r2SCAN+rVV10 gives Mg5NiRh5P (P1) (far pair) a DOS within ~0.4 eV of EF of 0.290 states/eV per atom. DFT-HSE06 gives ZrTaW14 (Cmmm) a DOS within ~0.4 eV of EF of 0.311 states/eV per atom. DFT-PBEsol predicts that AlZr₂C (Cmcm, orthorhombic) has a DOS within ~0.4 eV of EF of 0.422 states/eV per atom. optB88-vdW predicts that a neutral Rh-on-Sn antisite (next to 5 Ca, 2 Pd, 1 Rh and 4 Sn) in Ca2RhPdSn4 (Amm2) (32-atom cell) has a DOS within ~0.4 eV of EF of 0.452 states/eV per atom. DFT-r2SCAN predicts that Ru substituting for Ti in Ti2C (I41/amd) (1 in 16) has a DOS within ~0.4 eV of EF of 0.631 states/eV per atom. DFT-r2SCAN predicts that SrAuZnGa2 (I-4m2) has a DOS within ~0.4 eV of EF of 0.404 states/eV per atom. DFT-PBEsol gives GaMg₃ (R3̄m, rhombohedral) a DOS within ~0.4 eV of EF of 0.371 states/eV per atom, an isotropic shear modulus μ (Hill approximation) of 21.63 GPa, a VRH Young's modulus of 55.83 GPa, an elastic stiffness constant C11 of 75.62 GPa, an elastic stiffness constant C12 of 30.54 GPa and an elastic stiffness constant C13 of 27.23 GPa. HSE12s predicts that a neutral iridium vacancy defect (11-fold site) in In₂Ir₃Zr₂ (R3̄m, rhombohedral) (28-atom simulation cell) has a DOS within ~0.4 eV of EF of 0.256 states/eV per atom. DFT-PBEsol predicts that Sc₄CNSe₂ (P2/m, monoclinic) has a DOS within ~0.4 eV of EF of 0.273 states/eV per atom. MN12-SX predicts that GaInP₂ (P4/mmm, tetragonal) (remark: doubtful: the k-mesh, or the interpolation on it, may be too coarse) has a DOS within ~0.4 eV of EF of 0.411 states/eV per atom. HISS gives Mo₃TiSe₇Te (P1, triclinic) a DOS within ~0.4 eV of EF of 0.206 states/eV per atom. DFT-HSE06 predicts that a neutral zinc vacancy defect in Zn₂CuNiPt₂Ti₂ (P4̄m2, tetragonal) (32-atom simulation cell) has a DOS within ~0.4 eV of EF of 0.536 states/eV per atom. vdW-DF predicts that F substituting for O in Y4O (Pm-3m) (1 in 8) has a DOS within ~0.4 eV of EF of 1.171 states/eV per atom. DFT-r2SCAN predicts that a neutral Zr-on-Hf antisite in HfZrTi2Si8 (Pmm2) (48-atom cell) has a DOS within ~0.4 eV of EF of 0.255 states/eV per atom. DFT-PBEsol gives BiCu₂O₄ (C2/c, monoclinic) (remark: doubtful: it relaxed to a cell whose proportions differ from the given one's by over 8%) a DOS within ~0.4 eV of EF of 0.459 states/eV per atom, a near-EF spin polarization of 7.40 % and a max. atomic spin moment ms of 0.089 μB. DFT-HSE06 gives a neutral Hf-on-Ta antisite (site 2 of 5) in HfTa7C8 (P2/m) (32-atom cell) a DOS within ~0.4 eV of EF of 0.250 states/eV per atom. WC gives Sn₄Ag (Ccce, orthorhombic) a DOS within ~0.4 eV of EF of 0.474 states/eV per atom. WC gives a substitutional silver impurity at the gold site in Cu₂Au (I4/mmm, tetragonal) (dopant: Ag, 11.1%) (remark: doubtful) a DOS within ~0.4 eV of EF of 0.248 states/eV per atom. DFT-HSE06 predicts that a neutral indium vacancy defect (site 4 of 4) in In₉La₂Ca (P4/mmm, tetragonal) (24-atom simulation cell) has a DOS within ~0.4 eV of EF of 0.437 states/eV per atom. DFT-HSE06 predicts that C substituting for P in BaGaP2O8 (C2/m) (1 in 8) (remark: doubtful: the average over energy may be far from the value at the Fermi level itself, and can even change the other way) has a DOS within ~0.4 eV of EF of 0.411 states/eV per atom. DFT-HSE06 predicts that a neutral tellurium vacancy defect (site 3 of 3) in AlAg₂Te₃ (Cc, monoclinic) (36-atom simulation cell) has a DOS within ~0.4 eV of EF of 0.360 states/eV per atom. DFT-r2SCAN gives Ba5LaO6 (C2/m) a DOS within ~0.4 eV of EF of 0.193 states/eV per atom. DFT-r2SCAN predicts that GaNi₆Fe (P4/mmm, tetragonal) has a DOS within ~0.4 eV of EF of 0.551 states/eV per atom, a near-EF spin polarization of -46.23 % and a max. atomic spin moment ms of 3.217 μB. DFT-PBEsol predicts that a neutral manganese vacancy defect (4-fold site) in cubic CdMn₇O₁₂ (40-atom simulation cell) has a DOS within ~0.4 eV of EF of 0.300 states/eV per atom, a near-EF spin polarization of 25.38 %, a net magnetic moment of the simulation cell (spin only) of 46.9 μB and a max. atomic spin moment ms of 3.416 μB. DFT-HSE06 predicts that neutral antisite scandium on the iron sublattice in Fe₄MnSc (F4̄3m, cubic) (24-atom simulation cell) has a DOS within ~0.4 eV of EF of 0.575 states/eV per atom, a near-EF spin polarization of -55.80 %, a net magnetic moment of the simulation cell (spin only) of 50.97 μB and a max. atomic spin moment ms of 4.047 μB. DFT-PBEsol gives a substitutional aluminum impurity at the zinc site in ZnSc₃N₂ (P6₃/mmc, hexagonal) (on 1 of 8 sublattice sites) a DOS within ~0.4 eV of EF of 0.499 states/eV per atom. TM predicts that a substitutional copper impurity at the palladium site in InPd₄Sr (F4̄3m, cubic) (on 1 of 16 sublattice sites) has a DOS within ~0.4 eV of EF of 0.437 states/eV per atom. DFT-HSE06 gives Ga₃PtRu₂ (P4/mmm, tetragonal) a DOS within ~0.4 eV of EF of 0.266 states/eV per atom. DFT-r2SCAN predicts that a neutral S vacancy (next to 1 Al, 1 Cu and 2 Ti) in CuAlTiS4 (Imma) (28-atom cell) has a DOS within ~0.4 eV of EF of 0.340 states/eV per atom. r2SCAN+D3(BJ)-ATM gives a neutral Ti vacancy (site 1 of 3) in NbTi3O8 (Cm) (36-atom cell) a DOS within ~0.4 eV of EF of 0.384 states/eV per atom. DFT-PBEsol gives a neutral nickel vacancy defect (site 1 of 5) in Ni₁₄MoGe (P4/mmm, tetragonal) (32-atom simulation cell) a DOS within ~0.4 eV of EF of 1.300 states/eV per atom, a near-EF spin polarization of -29.73 %, a net magnetic moment of the simulation cell (spin only) of 7.359 μB and a max. atomic spin moment ms of 0.683 μB. DFT-r2SCAN gives a substitutional silver impurity at the palladium site in CuPd₃SrB (P6/mmm, hexagonal) (on 1 of 18 sublattice sites) a DOS within ~0.4 eV of EF of 0.306 states/eV per atom.